Computed values

At the GW (G₀W₀@HSE06) level, Cu₂Ga₂Se₃S [No. 5] shows a calculated smallest direct gap of 1.525 eV. In experiments on CuGaS0.5Se1.5 (alloy, I-42d), the optical gap is 1.67 eV (absorption).

According to r2SCAN, TaMn₄Pt [No. 216] has a volume of 12.4 Å³ per atom.

At the LDA level, InLa₂Zn₃Al₄ [No. 115] shows a density of states within about 0.2 eV of the Fermi level of 0.253 states/eV per atom.

According to HSE06, CdZn₅STe₅ [No. 8] has a calculated band gap of 1.69 eV.

At the r2SCAN level, Pd7Cd [Fm-3m] shows a density of states within about 0.2 eV of the Fermi level of 1.358 states/eV per atom.

At the PBEsol+SOC level, TiV₂Mo₉ [No. 71] shows a density of states within about 0.4 eV of the Fermi level of 0.614 states/eV per atom.

At the r2SCAN level, Nb₄Ta₃Mo₂ [No. 164] shows a density of 11.74 g/cm³, a mean distance to the nearest neighbour of 2.768 Å, a lattice constant a of 4.642 Å, a lattice constant c of 8.389 Å and a mean distance from the Ta site to its first shell of neighbours of 2.972 Å.

At the rVV10 level, ZrWSe3Te [P3m1] shows a formation energy of -0.62 eV per atom.